{"compound": "(101)-oriented α-cristobalite SiO2 with a single-silanol surface concentration of 4.9 × 10¹⁴ cm⁻²", "system": "surface O atom (bonded to Si, and to Zr of the adsorbate; 0.3 Å below the adsorbate-free surface's top heavy atom) beside the adsorbed product of the step O-Zr(NMe2)3* → O-ZrH(NMe2)2* + MeN=CH2 (earlier: Zr(NMe2)4 binds at O-H and loses NMe2 as HNMe2), adsorption density 0.61 nm⁻²", "method": "r2SCAN+rVV10", "remark": "the product may have lower forms", "length of the O–Si bond [Å]": 1.59, "distance from surface O to the bonded Zr atom of the adsorbate [Å]": 1.99}